{"formula": "Ti₇Mn₂", "sg": "C2/m", "case": "+1.6% isotropic strain within the (001) plane", "xc": "r2SCAN", "maximum distance from Ti to its first-shell neighbors [Å]": 3.089, "strain perpendicular to the (001) plane [%]": -1.198}
{"formula": "CoTi₂S₄", "sg": "C2/m", "case": "6 GPa", "xc": "r2SCAN", "maximum distance from Ti to its first-shell neighbors [Å]": 2.453, "dilatation ΔV/V [%]": -4.921}
{"formula": "ordered Ti₁.₅Hf₁.₅V", "sg": "Immm", "case": "4 GPa", "xc": "r2SCAN", "maximum distance from Ti to its first-shell neighbors [Å]": 3.509, "dilatation ΔV/V [%]": -3.169}
{"formula": "TiRuNi3Al3", "sg": "Amm2", "case": "+1.6% uniaxial strain along [100]", "xc": "r2SCAN", "maximum distance from Ti to its first-shell neighbors [Å]": 2.982, "strain averaged over the two transverse directions [%]": -0.403}
{"formula": "potassium tetratitanate", "sg": "C2/m", "case": "8 GPa", "xc": "HSE06", "maximum distance from Ti to its first-shell neighbors [Å]": 2.202, "dilatation ΔV/V [%]": -8.744}
{"formula": "TiPdAu₆", "sg": "C2/m", "case": "uniaxial [100] strain of -1%", "xc": "r2SCAN", "maximum distance from Ti to its first-shell neighbors [Å]": 2.907, "strain averaged over the two transverse directions [%]": 0.439}
{"formula": "Ti₄CN₃", "sg": "Cmmm", "case": "uniaxial [010] strain of +0.8%", "xc": "r2SCAN", "maximum distance from Ti to its first-shell neighbors [Å]": 2.180, "strain averaged over the two transverse directions [%]": -0.146}
{"formula": "titanium dichloride", "sg": "Fmm2", "case": "-0.5% isotropic strain within the (010) plane", "xc": "HSE06+D3", "maximum distance from Ti to its first-shell neighbors [Å]": 2.431, "strain perpendicular to the (010) plane [%]": 0.092}